Calculations on a (110) surface slab of MgPd2Cu (~11 Å thick, outermost Cu replaced by Mn) with DFT-PBEsol (remark: doubtful) yield a DOS spin polarization near EF of -15.64 %.
With DFT-PBEsol, we obtain for tetragonal PrCoGe (100) in P4/nmm, no. 129 (6.1-Å-thick slab) (remark: doubtful: the cells may be in different spin or electronic states, so their differences needn't come from the stated change) a DOS spin polarization near EF of 75.74 %.
Calculations on the (100) surface of VSiSb in P4/nmm (5.3 Å film) with DFT-HSE06 yield a DOS spin polarization near EF of -48.19 % and a maximum atom-resolved spin moment of 2.146 Bohr magnetons.
With DFT-PBEsol, we obtain for a substitutional Li impurity at the Au site (LiAu) (11-fold site) in trigonal CoAu2In2 in P3m1, no. 156 (substituted fraction x = 1/12) (remark: doubtful) a DOS spin polarization near EF of -42.75 % and a net spin magnetisation per cell of 6.058 Bohr magnetons.